First-principles data

Compound, System, Functional, Remark, E_seg relative to the same defect in bulk CoAl (negative = bound) [eV]
diffusion of the Al self-interstitial along the coincidence interface of CoAl(110) with Si-terminated 3C-SiC(111), "8:11 coincidence cell, rotation angle 12.4°, SiC strained by 3.1% and -3.3%", RPBE, "the same calculation in r2SCAN missed its lab check; an idealized interface; metastable, as the host can rebuild around the defect; the host has moments that may be an artifact; not relaxed in its magnetic state; the defect's lowest form includes an antisite, and might come apart; the interface was relaxed in a higher electronic state", -4.69